Computed values

arsenic solute at the Σ3[1-10](111) symmetrical tilt grain boundary in body-centered cubic molybdenum, substituting on the most open Mo site, one solute atom per 0.69 nm² / r2SCAN meta-GGA (remark: this method missed its lab check) / energy change on moving the solute from a substitutional site in bulk Mo to the segregation site: -0.70 eV
P solute at the Mo(110)∥BLG coincidence-lattice interface, one solute atom per 1.12 nm², matched at 16:22 surface cells, rotated by 6.2°, graphene strained by -0.1% and -2.6% / rev-vdW-DF2 (remark: not checked against measurements; an idealized interface, with no sites tried inside the graphene) / solute binding energy at the most stable site relative to a substitutional site in bulk Mo, negative if bound: -1.75 eV
palladium at the coincidence-lattice interface of molybdenum (110) with the nitrogen-terminated (111) face of TiN, substituting for Mo 2.9 Å from the interface plane, one solute atom per 0.98 nm², matched at 14:13 surface cells, rotated by 0.8°, TiN strained by 0.2% and -2.7% / r2SCAN meta-GGA (remark: not checked against measurements; an idealized interface, with no sites tried inside the TiN) / energy change on moving the solute from a substitutional site in bulk Mo to the segregation site: -0.75 eV
interfacial Ge in the Mo(110)/Ta-TaN(0001) coincidence interface (Ta-terminated TaN, WC structure type), substituting on the most open Mo site, one solute atom per 1.05 nm², matched at 15:14 surface cells, rotated by 0.4°, TaN strained by 1.4% and -0.7% / r2SCAN meta-GGA (remark: not checked against measurements; an idealized interface, with no sites tried inside the TaN) / energy change on moving the solute from a substitutional site in bulk Mo to the segregation site: -0.22 eV
interfacial Zr at coincident Mo(110)/Ru(0001), one solute atom per 1.05 nm², matched at 15:16 surface cells, rotated by 24.7°, Ru strained by 3% and 0.9% / RPBE (remark: not checked against measurements; an idealized interface, with no sites tried inside the Ru) / solute binding energy at the most stable site relative to a substitutional site in bulk Mo, negative if bound: -0.37 eV